Formula & Space group & System & Method & Remark & Specific surface energy [J/m²] \\
\hline
KLuS₂ & R3̄m, #166 & (112̄0) slab, 8.0 Å film & PET-OMAD-S (machine-learned potential) & - & 0.57 \\
B2 RuAl & Pm-3m & (110) surface, 4.2 Å film & GGA-PBEsol & doubtful: it includes the strain energy of another functional's geometry & 2.64 \\